{"formula": "Lu8CNO6", "sg": "Fm-3m", "xc": "SOGGA", "calculated band gap [eV]": 0.0}
{"formula": "AgLaF4", "sg": "P4/mmm", "xc": "r2SCAN", "mean electron mass [electron masses]": 0.57}
{"formula": "AlPt6Zr", "sg": "P4/mmm", "xc": "optPBE-vdW", "density of states within about 0.4 eV of the Fermi level [states/eV per atom]": 0.449}
{"formula": "vanadium aluminium carbide", "sg": "R3m", "case": "(11-20) surface plane, 4.3 Å film", "xc": "r2SCAN+D3(BJ)-ATM", "calculated band gap [eV]": 0.0, "experiment": "bulk V2AlC (MAX phase): band gap 0 eV (metallic, no gap)"}
{"formula": "CrB2", "sg": "R-3m", "case": "(11-20) surface, 7.2 Å film", "xc": "PBEsol", "surface energy [J/m²]": 3.7}
{"formula": "CaPdAgSi2", "sg": "I-4m2", "case": "(100) surface, 10.5 Å film", "xc": "HSE06", "work function [eV]": 4.1}
{"formula": "SnV5", "sg": "Cmmm", "xc": "PBEsol", "elastic Debye temperature [K]": 440.2}
{"formula": "D022 niobium trialuminide", "xc": "PBEsol+DMFT", "largest lasting moment of a d shell in the paramagnet [μB]": 0.026, "largest instantaneous moment of a d shell [μB]": 1.701}
{"formula": "NiCa6As2", "sg": "P-62m", "xc": "PBEsol", "remark": "without LO-TO splitting", "top optical phonon [cm⁻¹]": 244}
{"formula": "Fe3Pt5Co2", "sg": "P2/m", "xc": "r2SCAN", "volume [Å³ per atom]": 14}
{"formula": "NiPdLaSb2", "sg": "P4/nmm", "xc": "r2SCAN+rVV10", "density of states within about 0.2 eV of the Fermi level [states/eV per atom]": 0.379}
{"formula": "AlPd2LaMg", "sg": "P4/nmm", "xc": "r2SCAN+rVV10", "density of states within about 0.2 eV of the Fermi level [states/eV per atom]": 0.588}
{"formula": "zinc telluride", "sg": "P6422", "case": "Hg-for-Zn substitution (HgZn), 1 in 12", "xc": "r2SCAN0", "calculated widest gap near the Fermi level [eV]": 2.088, "calculated gap between filled and empty levels [eV]": 2.088, "experiment": "undoped ZnTe (F-43m): band gap 2.26 eV (298 K)"}
{"formula": "barium zirconium oxide", "sg": "I4/mcm", "case": "vanadium-for-Zr substitution, 1 in 8", "xc": "r2SCAN+rVV10", "net spin moment of the cell [μB]": 1, "largest spin moment on one atom [μB]": 0.840}
{"formula": "Pt5Cu3", "sg": "P1", "case": "neutral Pt vacancy (site 1 of 5), 24-atom cell, Cu-rich", "xc": "PET-MAD-S 1.6 (machine-learned potential)", "defect formation energy [eV]": 1.2}
{"formula": "Ru2Y5O12", "sg": "C2/m", "case": "Fe-for-Ru substitution (FeRu), 1 in 4", "xc": "HSE06", "calculated widest gap near the Fermi level [eV]": 1.942, "calculated gap between filled and empty levels [eV]": 1.942}